Simulation summary

PBEsol gives CdLaIn4 [P4/mmm] an average DOS within approximately ±0.2 eV of the Fermi level of 0.558 states/eV per atom.